Simulation summary

Calculations on the reaction Ge2H6(g) → Ge2H5* + H* (dissociative adsorption) at two neighbouring atoms of a step's edge (bare Si and bare Si) on otherwise H-covered Si(001)-2×1 with unrebonded SB steps (4.73 nm² cell) with transition-state theory on HSE06-D3(BJ)//r2SCAN+rVV10 (remark: r2SCAN+rVV10 missed its lab check on barriers; a barrierless path may exist; a spin crossing wasn't calculated) yield a lg(r/s⁻¹) per free surface site, gas → TS, 1 Torr, 600 °C of 3.9, a lg(r/s⁻¹) per free surface site, gas → TS, 1 Torr, 800 °C of 3.6, a lg(r/s⁻¹) per free surface site, gas → TS, 1 Torr, 1000 °C of 3.4, a log10 k_ads→TS (k in s⁻¹) at 400 °C of 11.8, a log10 k_ads→TS (k in s⁻¹) at 600 °C of 11.9 and a log10 k_ads→TS (k in s⁻¹) at 800 °C of 12.0.